First-principles data

(111) facet of CdF2, top Cd atom (originally bonded to 7 F) carrying 2 HCOO (the surface has 2 F fewer), 1.50 nm² supercell by r2SCAN+rVV10 (remark: a state may be metastable) -> Bader charge on Cd 1.49 e, total Bader charge of the ligands -1.38 e, distance the Cd atom is displaced outwards 0.06 Å, d_min(Cd–surface) 2.26 Å, N_b(Cd–surface), remaining 5